Task: estimate the rev-vdW-DF2 result for Si₂H₆* on Si-terminated tetragonal WSi₂(112) precovered with 9.6 Si*/nm² (simulation cell of 1.24 nm² in the surface plane) (remark: the surface itself rearranges).
Answer: maximum Si–H bond distance in the adsorbate 1.50 Å and Si-Si bond length of the adsorbed species 2.35 Å